Computed values

Calculations on a single W adatom on one pseudomorphic layer of Cu grown on Ir(111) with r2SCAN+rVV10 (remark: the adatom is metastable, as it's lower once it enters or rearranges the surface; it's partly embedded in the top layer; the added element's arrangement is assumed) yield a minimum adatom–Ir distance in the ground-state adsorption geometry of 2.28 Å, a height h at the preferred adsorption site, above the top atom of the clean surface of 0.22 Å, a Bader charge at the lowest-energy site of 0.78 e and an absolute value of the Hirshfeld-projected spin moment on the adatom, most stable site of 0.00 Bohr magnetons.